Calculated properties

Sb2Se2Te, atomically thin sheet, +1.5% biaxial strain in its plane
functional: HSE06@PBE
remark: doubtful
electron affinity χ: 4.39 eV

ZrS2 (zirconium sulfide), atomically thin sheet
functional: DFT (PBEsol)
electron affinity χ: 5.34 eV

In3Ga3Se4Te2, atomically thin sheet
functional: rev-vdW-DF2
electron affinity χ: 4.56 eV

SnO, sheet
functional: DFT-LDA
electron affinity χ: 3.30 eV

GeBi2Se2Te2, atomically thin sheet
functional: DFT (PBE)
remark: doubtful
electron affinity χ: 4.17 eV

ordered MoS1.5Se0.5, atomically thin sheet
functional: DFT (PBEsol)
remark: doubtful
electron affinity χ: 5.26 eV

GeS, sheet
functional: revPBE
electron affinity χ: 3.22 eV

ordered W0.5Mo0.5Se2, atomically thin sheet
functional: DFT-LDA
electron affinity χ: 4.02 eV

WMoS4, sheet, on the lattice of WMoSe4
functional: DFT (PBE)
electron affinity χ: 4.74 eV

GeSb2SeTe3, atomically thin sheet, +2.4% uniaxial strain in its plane, at right angles to a shortest lattice vector
functional: DFT (PBEsol)
remark: doubtful
electron affinity χ: 5.22 eV

ordered PtSe0.25S1.75, atomically thin sheet, +1% biaxial strain in its plane
functional: r2SCAN meta-GGA
remark: doubtful
electron affinity χ: 4.74 eV

SnZnS2 (tin zinc sulfide), atomically thin sheet
functional: DFT (PBEsol)
remark: doubtful
electron affinity χ: 4.96 eV

Ga3TeS2, sheet
functional: DFT (PBEsol)
electron affinity χ: 4.08 eV

ordered WTe0.5Se1.5, atomically thin sheet
functional: HSE06 hybrid DFT
remark: doubtful
electron affinity χ: 3.65 eV

NiBi2S2Te2, atomically thin sheet
functional: DFT (PBE)
remark: doubtful
electron affinity χ: 4.52 eV

H2FeO2, atomically thin sheet, -1% biaxial strain in its plane
functional: HSE06 hybrid DFT
electron affinity χ: 1.05 eV

VReS4, sheet, -1% biaxial strain in its plane
functional: HSE06 hybrid DFT
electron affinity χ: 4.26 eV

BTeCl, atomically thin sheet
functional: DFT (PBE)
electron affinity χ: 3.32 eV

MoWTe4, sheet
functional: r2SCAN meta-GGA
electron affinity χ: 3.62 eV

CdBiSbTe4, atomically thin sheet
functional: DFT-LDA
electron affinity χ: 4.64 eV

Bi5SbSeTe8, atomically thin sheet
functional: HSE06@PBE
electron affinity χ: 4.36 eV

In4TeSeS2, atomically thin sheet, +2% uniaxial strain in its plane, at right angles to a shortest lattice vector
functional: r2SCAN meta-GGA
remark: doubtful
electron affinity χ: 4.43 eV

CdSeMoO6, atomically thin sheet, +1.5% biaxial strain in its plane
functional: DFT (PBEsol)
electron affinity χ: 5.11 eV

Sb2STe2, atomically thin sheet, +2.4% biaxial strain in its plane
functional: PBE0@PBE
electron affinity χ: 4.10 eV

CoCl2 (cobalt chloride), atomically thin sheet, +4% uniaxial strain along a shortest lattice vector, other dimensions held
functional: r2SCAN meta-GGA
electron affinity χ: 5.46 eV

ordered ZrS1.25Se0.75, atomically thin sheet, +3.2% biaxial strain in its plane
functional: HSE06@PBE
electron affinity χ: 4.65 eV

SnS2 (tin sulfide), atomically thin sheet, +3% biaxial strain in its plane
functional: r2SCAN meta-GGA
electron affinity χ: 5.31 eV

Tl2Ga2SSe3, atomically thin sheet
functional: DFT (PBE)
remark: doubtful
electron affinity χ: 5.33 eV

GaTe (gallium telluride), atomically thin sheet, on the lattice of GaSe
functional: DFT-LDA
electron affinity χ: 3.78 eV

BiInSe3 (bismuth indium selenide), atomically thin sheet, +2.4% uniaxial strain in its plane, at right angles to a shortest lattice vector
functional: DFT (PBE)
electron affinity χ: 5.04 eV

In5GaSe6, sheet, +1.5% biaxial strain in its plane
functional: DFT (PBEsol)
remark: doubtful
electron affinity χ: 4.56 eV

WTe2 (tungsten telluride), atomically thin sheet
functional: DFT (PBEsol)
electron affinity χ: 3.54 eV